crystal & space group & system & theory & remark & result & expt. \\
\hline
Y3LuO6 & R3 & neutral F interstitial (F_i), 30-atom simulation cell, with respect to the elemental phases & SevenNet-l3i5 (machine-learned potential) & - & formation energy E_f -1.3 eV & - \\
InGa2Al3N6 & Cm & - & PBE & - & a-axis length 11.92 angstrom; unit-cell edge length b 3.222 angstrom; unit-cell edge length c 7.658 angstrom; cell angle beta (conventional cell) 104.9 deg & - \\
TaWMoAsP2 & Cm & - & SevenNet-l3i5 (machine-learned potential) & - & v_t (polycrystal) 2.633 km s⁻¹; θ_D from elastic constants 350.5 K & - \\
Li3Ga2 & R-3m & (0001) surface, thickness t = 18.4 Å & r²SCAN+D3(BJ) & - & vacuum work function 4.4 eV & - \\
monoclinic KO3Cl & P21/m & Se substituting for Cl, 1 in 8 & r²SCAN+D3(BJ)-ATM & - & total spin magnetic moment of the cell 1 Bohr magnetons; highest spin moment of any atom 0.198 Bohr magnetons & - \\
bcc tantalum & - & (111) surface, thickness t = 8.5 Å & EAM (force field) & - & γ_surf 2.5 J/m2 & Ta (Im-3m): mean surface energy = 2.5 J/m² (solid-vapor, at the melting point) \\
Hf2SnSiO8 & I-4m2 & - & PBE & - & effective mass of electrons 0.55 mₑ & - \\
InAlN2 & I-42d & (110) surface, thickness t = 5.0 Å & rev-vdW-DF2 & - & calculated lowest direct bandgap 0.767 eV & Al0.5In0.5N (alloy, wurtzite, P63mc): optical gap = 2.56 eV (film, sputtered on sapphire, degenerate n-type 10^20-10^21 cm-3, Burstein-Moss shifted) \\
WMoS3Se & Cm & - & r²SCAN+D3(BJ) & - & a-axis length 12.67 angstrom; unit-cell edge length b 3.203 angstrom; unit-cell edge length c 5.546 angstrom; volumetric mass density 6.781 g/cm3; average distance from each atom to its closest neighbor 2.421 angstrom; cell angle beta (conventional cell) 98.21 deg & - \\
Ca3MgCl8 & C2/m & - & PET-MAD-S 1.6+D3(BJ) (machine-learned potential) & - & K_0 20 GPa & - \\
orthorhombic copper monotelluride & - & two-dimensional crystal, 2-layer-thick film & rev-vdW-DF2 & - & N(E) within ~0.2 eV of E_F 0.366 states/eV per atom & - \\
Heusler LiPd2Ge & Fm-3m & neutral Pd vacancy (V_Pd), 32-atom simulation cell, with respect to the elemental phases & r2SCAN & - & formation energy E_f 0.6 eV & - \\
ZrTiSe3Te & Pm & neutral Se vacancy (V_Se) (site 2 of 3), 24-atom simulation cell, with respect to the elemental phases & PBE+D3(BJ) & - & formation energy E_f 2.4 eV & - \\
ZnHgSTe & P3m1 & - & PBE+D4 & - & calculated occupied-unoccupied gap 0.000 eV & - \\
CsCl-type SiRu & Pm-3m & vanadium replacing Si, substitution level 1/16 & PBE & doubtful & substitutional energy 0.8 eV & - \\
ZrTa7C8 & P2/m & - & r2SCAN & - & a-axis length 5.504 angstrom; unit-cell edge length b 3.179 angstrom; unit-cell edge length c 10.54 angstrom; cell angle beta (conventional cell) 100.0 deg & - \\